compound & symmetry & system & functional & CBM depth below vacuum [eV] \\
\hline
Al$_{2}$GaInP$_{4}$(010) slab & #8 & thickness t = 3.9 Å & r2SCAN & 3.67 \\